First-principles data

1. Ag$_{2}$HgSiSeTe$_{3}$(010) slab (Cm, #8), 4.4 Å slab: HISS (remark: doubtful: it includes the strain energy of another functional's geometry) surface energy 0.3 J/m2
2. CrZr2TaC4 (Cmmm), neutral Cr vacancy, 32-atom cell, from the pure elements: SevenNet-l3i5 (machine-learned potential) formation energy 3.1 eV
3. Rh$_{4}$NiIn$_{5}$(110) slab (P4/mmm, #123), 8.8 Å slab: DFT-PBEsol work function 4.6 eV
4. tetragonal SiS2 (I-42d), Cu substituting for Si, 1 in 8: PBEsol+DMFT largest lasting moment of a d shell in the paramagnet 0.019 μB, largest instantaneous moment of a d shell 0.385 μB
5. Mn2Fe9Pt (P2/m), Cu substituting for Mn, 1 in 6: WC density of states within about 0.4 eV of the Fermi level 1.022 states/eV per atom, spin polarisation near the Fermi level 12.79 %, net spin moment of the cell 70.39 μB, largest spin moment on one atom 2.525 μB
6. tetragonal YC2 (I4/mmm), Mo substituting for Y, 1 in 16: DFT-PBEsol substitution energy 3.6 eV
7. Cd5ZnS2Se4 (P31m), neutral Se vacancy (site 1 of 2), 36-atom cell: DFT (r2SCAN) mean outward shift of the defect site's first shell of neighbours -0.281 Å, largest shift of a host atom 0.657 Å
8. AgInBi (Immm, #71): PET-OMAD-S (machine-learned potential) volume 24 Å³/atom
9. cubic La2O3 (Ia-3), W substituting for La (site 1 of 2), 1 in 16: AM05 (remark: doubtful: it includes the strain energy of another functional's geometry) substitution energy 7.3 eV
10. ordered Sc$_{0.25}$In$_{0.5}$Al$_{0.25}$N (R$\bar{3}$m, #166), neutral N vacancy (next to 3 In and 3 Sc), supercell size: 32 atoms: DFT (r2SCAN) net spin moment of the cell 0.997 μB, largest spin moment on one atom 0.161 μB
11. CaIrCoSi$_{2}$(100) slab (I$\bar{4}$m2, #119), 4.0 Å slab: DFT-PBEsol work function 4.2 eV
12. Mo$_{3}$MnRu$_{2}$ (P4/mmm, #123): r2SCAN+rVV10 net magnetic moment 0.5 μB/atom
13. Sc$_{3}$Ir$_{2}$Ni(101) slab (P4/mmm, #123), 12.0 Å slab: LDA (VWN) calculated band gap 0.0 eV
14. AuAg2In (P4/mmm): hybrid DFT (HSE06) density of states within about 0.4 eV of the Fermi level 0.283 states/eV per atom
15. Ni$_{3}$Sb$_{4}$O$_{6}$F$_{6}$ (I$\bar{4}$3m, #217), S substitutional on O, 1 out of 12: r2SCAN+rVV10 (remark: not the ground state) calculated widest gap near the Fermi level 1.885 eV, calculated gap between filled and empty levels 1.885 eV
16. V$_{3}$Mo(110) slab (Cmcm, #63), 14.6 Å slab: r2SCAN+D3(BJ)-ATM surface energy 3.3 J/m2
17. Ta$_{3}$Mo (P2$_{1}$/m, #11): DFT (LDA) density of states within about 0.2 eV of the Fermi level 0.904 states/eV per atom
18. Ti$_{4}$TaFe$_{5}$(110) slab (P4/mmm, #123), 8.3 Å slab: SevenNet-0 (machine-learned potential) surface energy 2.0 J/m2
19. B$_{2}$PAs (Cm, #8), neutral As antisite on the P site, biaxially strained by +1.2% in the (10$\bar{1}$0) plane ({211} in cubic notation), cell of 36 atoms: hybrid DFT (HSE06) calculated widest gap near the Fermi level 1.603 eV, calculated gap between filled and empty levels 1.603 eV
20. PbCd2ZnSe4 (Cm): PBEsol+D3 calculated widest gap near the Fermi level 0.228 eV, calculated gap between filled and empty levels 0.228 eV
21. ZrCo$_{3}$Si$_{2}$ (P6/mmm, #191), Ga substitutional on Si, 1 out of 12: hybrid DFT (HSE06) density of states within about 0.4 eV of the Fermi level 0.320 states/eV per atom
22. Cs$_{4}$ZnAs$_{2}$(11$\bar{2}$0) slab (R$\bar{3}$m, #166), 12.3 Å slab: DFT-PBEsol surface energy 0.2 J/m2
23. CaY2Au2CuIn3 (Amm2): hybrid DFT (HSE06) density of states within about 0.2 eV of the Fermi level 0.322 states/eV per atom
24. Co$_{5}$NiAl$_{6}$ (Immm, #71): HISS density of states within about 0.4 eV of the Fermi level 0.263 states/eV per atom, spin polarisation near the Fermi level -18.11 %, largest spin moment on one atom 1.433 μB